We ran r2SCAN meta-GGA on Sr5AgAu2 [I4/mcm] and found that its Im ε_inter at ħω = 3 eV is 1.6 and its Im ε_inter at ħω = 5 eV is 3.1.
We ran r2SCAN meta-GGA on BaIn [I4/mmm] and found that its bulk modulus is 26 GPa.
We ran r2SCAN+rVV10 on C9H6Cl3NO [P2_1/c] and found that its formation energy relative to the convex hull is 269 meV atom⁻¹, its crystal binding energy relative to isolated atoms is 4.92 eV atom⁻¹ and its volumetric mass density is 1.72 g/cm^3.
We ran r2SCAN+rVV10 on SrSe2 [C2/c] and found that its volume per atom is 29 Å³ per atom.